Simulation summary

crystal & space group & case & theory & remark & result \\
\hline
orthorhombic Rb$_2$MgH$_4$ & Pnma, orthorhombic & p-type conduction & r²SCAN with spin–orbit coupling & - & maximum PF/τ at 300 K 9.8 ×10¹⁰ W/(m K² s); maximum PF/τ at 600 K 14 ×10¹⁰ W/(m K² s); maximum PF/τ at 900 K 14 ×10¹⁰ W/(m K² s) \\
cubic SrPtGe & P2$_1$3, cubic & - & HSE06 with spin–orbit coupling & - & undoped electrical conductivity over relaxation time at 300 K 150 ×10¹⁸ per Ω m s; undoped electrical conductivity over relaxation time at 600 K 150 ×10¹⁸ per Ω m s; undoped electrical conductivity over relaxation time at 900 K 150 ×10¹⁸ per Ω m s \\
orthorhombic dipotassium manganate & Pnma, orthorhombic & - & r²SCAN+U & - & phonon free energy at 50 K 58 meV per atom; phonon free energy at 100 K 54 meV per atom; phonon free energy at 200 K 38 meV per atom; phonon free energy at 298 K 13 meV per atom; phonon free energy at 600 K -101 meV per atom; phonon free energy at 1000 K -308 meV per atom \\
tetragonal CsSn$_2$Br$_5$ & I4/mcm, tetragonal & CB electrons & HSE06 with spin–orbit coupling & - & maximum PF/τ at 300 K 12 ×10¹⁰ W/(m K² s); maximum PF/τ at 600 K 25 ×10¹⁰ W/(m K² s); maximum PF/τ at 900 K 40 ×10¹⁰ W/(m K² s) \\
rhombohedral SrCo(SeO$_4$)$_2$ & R$\bar{3}$, rhombohedral & - & r²SCAN+U & - & phonon free energy at 50 K 70 meV per atom; phonon free energy at 100 K 68 meV per atom; phonon free energy at 200 K 56 meV per atom; phonon free energy at 298 K 37 meV per atom; phonon free energy at 600 K -56 meV per atom; phonon free energy at 1000 K -233 meV per atom \\
hexagonal Ta$_2$S$_3$ & P6$_3$22, hexagonal & - & DFT (r2SCAN) & - & Ta-projected mean phonon frequency 151 cm^-1; S-projected mean phonon frequency 323 cm^-1 \\
rutile germanium(IV) oxide & - & p-type conduction & PBEsol on HSE06 bands & - & conductivity effective mass m*$_a$ (300 K) 1.2 m₀; inertial (conductivity) effective mass parallel to c at 300 K 1.8 m₀ \\
monoclinic GaAlSe$_3$ & Cc, monoclinic & p-type conduction & r²SCAN with spin–orbit coupling & - & maximum PF/τ at 300 K 14 ×10¹⁰ W/(m K² s); maximum PF/τ at 600 K 24 ×10¹⁰ W/(m K² s); maximum PF/τ at 900 K 29 ×10¹⁰ W/(m K² s) \\
tetragonal Ag$_2$MgSnTe$_4$ & I$\bar{4}$2m, tetragonal & p-type conduction & r²SCAN with spin–orbit coupling & The undoped crystal's own electrons and holes change the coefficient by 10 μV/K or more up to 10¹⁹ per cm³ at 600 K and up to 10¹⁹ at 900 K, and the second set's often at heavier doping and lower temperature too. Those values, of which some even have their sign reversed, hang on the gap, and on giving electrons and holes the same relaxation time. r2SCAN usually makes a gap too narrow. HSE06 gives these bands a gap of 0.64 eV & 900 K Seebeck coefficient when doped to 1e+18 carriers per cubic centimeter -49 μV/K; 900 K Seebeck coefficient when doped to 1e+19 carriers per cubic centimeter 127 μV/K; 900 K Seebeck coefficient when doped to 1e+20 carriers per cubic centimeter 246 μV/K; 900 K Seebeck coefficient when doped to 1e+21 carriers per cubic centimeter 117 μV/K \\
orthorhombic Cd$_2$ZnSe$_3$ & Imm2, orthorhombic & - & r²SCAN+rVV10 & - & rms displacement u$_{rms}$ of Cd along [100] at T = 298 K 0.140 Å; b-axis RMS displacement of Cd at 298 K 0.139 Å; rms thermal displacement of Cd atoms parallel to c at 298 K 0.138 Å; rms displacement u$_{rms}$ of Zn along [100] at T = 298 K 0.130 Å; b-axis RMS displacement of Zn at 298 K 0.125 Å; rms thermal displacement of Zn atoms parallel to c at 298 K 0.127 Å \\
monoclinic Ba$_2$CaB$_2$S$_6$ & C2/m, monoclinic & at T = 300 K & DFT (r2SCAN) & - & intragrain lattice thermal conductivity along a for a grain size of 100 nm 1.1 W m⁻¹ K⁻¹; intragranular κ$_{lat}$ along the b axis (grain size 100 nm) 1.1 W m⁻¹ K⁻¹; grain-interior phonon thermal conductivity parallel to c at 100 nm grain size 0.83 W m⁻¹ K⁻¹ \\
orthorhombic SiAsSe & Pnna, orthorhombic & - & r²SCAN+rVV10 and r²SCAN & - & frequency of the most intense Raman mode 207 cm^-1; Raman peak area percent (strongest line) 46; scattering efficiency of the strongest Raman-active phonon 5100 ×10⁻⁹ per cm per sr; total Raman scattering efficiency 11000 ×10⁻⁹ per cm per sr; orientationally averaged clamped-ion permittivity 7.55 \\
hexagonal EuTl$_3$ & P6$_3$/mmc, hexagonal & - & DFT (PBEsol) & - & plasma frequency per spin channel 2.9 eV; DOS at E$_F$ per spin channel 0.36 per eV per atom; electron–phonon coupling constant λ for each spin channel 0.51; transport electron-phonon coupling constant for each spin channel 0.52 \\
monoclinic Rh$_2$Te$_2$IBr & Cm, monoclinic & - & r²SCAN+rVV10 & - & Rh-projected mean phonon frequency 170 cm^-1; Te-projected mean phonon frequency 136 cm^-1; I-projected mean phonon frequency 103 cm^-1; Br-projected mean phonon frequency 115 cm^-1 \\
orthorhombic Y$_3$Rh$_3$Ga$_8$ & Immm, orthorhombic & - & DFT (r2SCAN) & - & critical temperature for superconductivity with Coulomb parameter μ* = 0.10 2.9 K; critical temperature for superconductivity with Coulomb parameter μ* = 0.16 1.1 K \\
BaS3 & P-421m & - & r²SCAN+rVV10 & - & rms thermal displacement of Ba atoms parallel to c at 298 K 0.096 Å; Ba RMS displacement ⊥ c at 298 K 0.113 Å; rms thermal displacement of S atoms parallel to c at 298 K 0.115 Å; S RMS displacement ⊥ c at 298 K 0.105 Å \\